{"formula": "substitutional Al on the Rh site at the Σ3 (111)[1-10] symmetric tilt grain boundary of CsCl-type RhAl", "case": "a single antisite in a boundary cell of area 0.61 nm²", "xc": "RPBE", "remark": "not checked against measurements; the fracture surfaces are metastable", "Rice-Wang change in reversible work of separation per antisite atom (negative if embrittling), antisite atom at its energetically preferred site on either cleaved surface [eV]": -0.85}